Computed values

GeI2 (P63mc), Pb_Ge defect, 1 in 8
functional: hybrid DFT (HSE06)
remark: doubtful: it includes the strain energy of another functional's geometry
substitution energy E_sub: -1.06 eV

Al5InSc6 (C2/m), Cd_Al defect (site 3 of 3), 1 in 10
functional: SevenNet-0 (machine-learned potential)
substitution energy E_sub: 0.40 eV

C5HfTa4 (I4/m), F_C defect (next to 2 Hf and 4 Ta), 1 in 15
functional: hybrid DFT (HSE06)
remark: doubtful: it includes the strain energy of another functional's geometry
substitution energy E_sub: -1.10 eV

Pt3In2 (P63/mmc), Sb substituting for In (site 3 of 3), 1 in 16
functional: DFT (r2SCAN)
substitution energy E_sub: 0.69 eV

Y4ZnC2Bi (P-6m2), Zr substituting for Y (site 2 of 2), 1 in 16
functional: SCAN+rVV10
remark: doubtful: it includes the strain energy of another functional's geometry
substitution energy E_sub: -0.63 eV

Al3AsBP3 (Pmm2), Si_P defect (next to 2 Al and 2 B), 1 in 12
functional: DFT (PBEsol)
substitution energy E_sub: 1.58 eV

hexagonal Ga2S3 (P61), Te_S defect (site 3 of 3), 1 in 18
functional: r2SCAN+D4
substitution energy E_sub: 1.25 eV

TaVO5 (Pnma), Ge substituting for Ta, 1 in 4
functional: GAM
remark: doubtful: it includes the strain energy of another functional's geometry
substitution energy E_sub: 5.99 eV

orthorhombic perovskite HfO3Sr (Pnma), Ca_Hf defect, 1 in 8
functional: hybrid DFT (HSE06)
substitution energy E_sub: 8.92 eV

stannite Cu2HgSiTe4, Sb_Si defect, 1 in 5
functional: SevenNet-l3i5 (machine-learned potential)
substitution energy E_sub: 0.29 eV

BaCoGa4 (Pmma), Au substituting for Co, 1 in 4
functional: hybrid DFT (HSE06)
substitution energy E_sub: -0.60 eV

As6BGa5 (P1), Sb_As defect (site 5 of 6), 1 in 24
functional: DFT (LDA)
remark: doubtful: it includes the strain energy of another functional's geometry
substitution energy E_sub: -0.05 eV

Hg5Zn2Se7 (P1), S substituting for Se (site 2 of 4), 1 in 14
functional: hybrid DFT (HSE06)
substitution energy E_sub: 0.11 eV

CaF6Ti (C2/m), Lu_Ca defect, 1 in 4
functional: WC
substitution energy E_sub: -0.04 eV

Al3As6Ga2In (R3), Se_As defect (site 2 of 4), 1 in 24
functional: DFT (PBEsol)
remark: doubtful
substitution energy E_sub: 0.17 eV

Pd2SbSn4 (R-3m), Co_Pd defect, 1 in 8
functional: DFT (LDA)
remark: doubtful: it includes the strain energy of another functional's geometry
substitution energy E_sub: 0.92 eV

TaW3 (P4/mmm), Sc_Ta defect, 1 in 8
functional: DFT (r2SCAN)
substitution energy E_sub: 1.42 eV

Cd3Mg3S4Te2 (P3m1), As_Te defect (next to 3 Cd and 1 Mg), 1 in 8
functional: SevenNet-0 (machine-learned potential)
substitution energy E_sub: 1.05 eV

Ba2Mg4SbSn3 (P-4m2), Si_Sb defect, 1 in 4
functional: PET-MAD-S 1.6 (machine-learned potential)
substitution energy E_sub: 1.16 eV

D88 Si3Ti5, Zn_Si defect, 1 in 18
functional: r2SCAN+rVV10
substitution energy E_sub: 1.89 eV

tetragonal O3W (P4/ncc), Ir_W defect, 1 in 8
functional: hybrid DFT (HSE06)
remark: doubtful: it includes the strain energy of another functional's geometry
substitution energy E_sub: 7.96 eV

AlB2-type ZrB2 (P6/mmm), V substituting for Zr, 1 in 8
functional: DFT (r2SCAN)
substitution energy E_sub: 1.78 eV

NZn3Zr3 (Fd-3m), Ta_Zr defect, 1 in 12
functional: PET-OMat-S (machine-learned potential)
substitution energy E_sub: 0.74 eV

fcc Ir (Fm-3m), Pt substituting for Ir, 1 in 27
functional: DFT (PBEsol)
substitution energy E_sub: 0.28 eV